[HSE06] rhombohedral AlMg2O6Sb (space group R3): calculated least direct gap = 5.58 eV